Computed values

[r2SCAN with the RPA's correction] Ba₂CuScO₄ [P4/mmm, No. 123], neutral O vacancy: O vacancy formation energy with RPA correction = 4.99 eV
[r2SCAN with the RPA's correction] Cs₂Zr(BO₃)₂ [R3̄m, No. 166], neutral O vacancy: O vacancy formation energy with RPA correction = 6.82 eV
[r2SCAN with the RPA's correction] Ba₂IrO₄ [I4/mmm, No. 139], neutral O vacancy: O vacancy formation energy with RPA correction = 3.12 eV
[r2SCAN with the RPA's correction] Sr₂MgTeO₆ [C2/m, No. 12], neutral O vacancy: O vacancy formation energy with RPA correction = 3.86 eV
[r2SCAN with the RPA's correction] orthorhombic LaInO3 [Pnma], neutral O vacancy: O vacancy formation energy with RPA correction = 5.22 eV
[r2SCAN with the RPA's correction] zinc gallate spinel, neutral O vacancy: O vacancy formation energy with RPA correction = 5.50 eV
[r2SCAN with the RPA's correction] Na₂PdO₂ [Immm, No. 71], neutral O vacancy: O vacancy formation energy with RPA correction = 3.44 eV
[r2SCAN with the RPA's correction] BiScO₄ [P2/c, No. 13], neutral O vacancy: O vacancy formation energy with RPA correction = 1.60 eV
[r2SCAN with the RPA's correction] 1:2 ordered perovskite barium magnesium niobate, neutral O vacancy: O vacancy formation energy with RPA correction = 6.60 eV
[r2SCAN with the RPA's correction] Mg₄Sn₄O₁₁ [P1, No. 1], neutral O vacancy: O vacancy formation energy with RPA correction = 3.66 eV
[r2SCAN with the RPA's correction] CaHf(BO₃)₂ [R3̄, No. 148], neutral O vacancy: O vacancy formation energy with RPA correction = 6.84 eV
[r2SCAN with the RPA's correction] spinel cobalt rhodite, neutral O vacancy: O vacancy formation energy with RPA correction = 3.53 eV
[r2SCAN with the RPA's correction] BaRu₂O₆ [P3̄1m, No. 162], neutral O vacancy: O vacancy formation energy with RPA correction = 3.05 eV
[r2SCAN with the RPA's correction] TiVO₃ [R3c, No. 161], neutral O vacancy: O vacancy formation energy with RPA correction = 6.06 eV
[r2SCAN with the RPA's correction] orthorhombic calcium hafnate, neutral O vacancy: O vacancy formation energy with RPA correction = 7.32 eV
[r2SCAN with the RPA's correction] Zn₄Sn₄O₁₁ [P1, No. 1], neutral O vacancy: O vacancy formation energy with RPA correction = 3.05 eV
[r2SCAN with the RPA's correction] LiHgAsO4 [Cmcm], neutral O vacancy: O vacancy formation energy with RPA correction = 2.72 eV
[r2SCAN with the RPA's correction] CaZn(CO3)2 [R-3], neutral O vacancy: O vacancy formation energy with RPA correction = 4.76 eV
[r2SCAN with the RPA's correction] SrCa₂O₃ [P3̄m1, No. 164], neutral O vacancy: O vacancy formation energy with RPA correction = 7.24 eV
[r2SCAN with the RPA's correction] davemaoite (calcium metasilicate) [Pm3̄m, No. 221], neutral O vacancy: O vacancy formation energy with RPA correction = 6.78 eV
[r2SCAN with the RPA's correction] HfSiO4 [I41/amd], neutral O vacancy: O vacancy formation energy with RPA correction = 6.28 eV
[r2SCAN with the RPA's correction] Ru₂O₅ [C2/c, No. 15], neutral O vacancy: O vacancy formation energy with RPA correction = 2.30 eV
[r2SCAN with the RPA's correction] CaRhO₃ [Cmcm, No. 63], neutral O vacancy: O vacancy formation energy with RPA correction = 3.10 eV